Computed values

Crystal	Symmetry	Case	Theory	Remark	Result
IrSbTe	P213	interstitial H	a hydrogen-like model (on r2SCAN+rVV10's band mass)	a hydrogen-like estimate	donor energy level below the bottom of the conduction band 0.02 eV; ionisation energy of the defect's deepest level with respect to the closer band edge 0.02 eV
Cu2Ge3Te2I4	P-3m1	hydrogen in an interstitial position	r2SCAN+rVV10, against HSE06's band edges	-	donor energy level below the bottom of the conduction band 0.71 eV; defect acceptor level above the valence band edge 0.39 eV; ionisation energy of the defect's deepest level with respect to the closer band edge 0.39 eV; formation energy of H_i⁺ at the VBM 1.18 eV
Na3SbO	P1	interstitial H	r2SCAN, against HSE06's band edges	-	donor energy level below the bottom of the conduction band 1.07 eV; defect acceptor level above the valence band edge 0.66 eV; ionisation energy of the defect's deepest level with respect to the closer band edge 0.66 eV; formation energy of H_i⁺ at the VBM 0.53 eV
CuMgHgAlTe4	I-4	interstitial H	r2SCAN, against HSE06's band edges	-	donor energy level below the bottom of the conduction band 0.86 eV; defect acceptor level above the valence band edge 0.81 eV; ionisation energy of the defect's deepest level with respect to the closer band edge 0.81 eV; formation energy of H_i⁺ at the VBM 0.98 eV
PtSnSbS4Cl3	P-1	gallium-on-tin substitution	r2SCAN+rVV10, against HSE06's band edges	-	donor energy level below the bottom of the conduction band 1.82 eV; defect acceptor level above the valence band edge 0.51 eV; ionisation energy of the defect's deepest level with respect to the closer band edge 0.51 eV; acceptor PL peak energy 1.25 eV; classical barrier for nonradiative carrier capture 0.93 eV
BaLaH2OF	P4/nmm	potassium-on-barium substitution	r2SCAN+rVV10, against HSE06's band edges	-	donor energy level below the bottom of the conduction band 1.66 eV; defect acceptor level above the valence band edge 1.79 eV; ionisation energy of the defect's deepest level with respect to the closer band edge 1.66 eV
GaTeCl	Pnnm	Sb on Te's site	r2SCAN+rVV10, against HSE06's band edges	-	donor energy level below the bottom of the conduction band 2.44 eV; dopant acceptor ionisation energy from the valence-band edge 0.99 eV; ionisation energy of the defect's deepest level with respect to the closer band edge 0.99 eV
In7AsP6	Cmc21	hydrogen in an interstitial position	r2SCAN+rVV10, against HSE06's band edges	-	donor energy level below the bottom of the conduction band 0.24 eV; defect acceptor level above the valence band edge 1.03 eV; ionisation energy of the defect's deepest level with respect to the closer band edge 0.24 eV; formation energy of H_i⁺ at the VBM 1.00 eV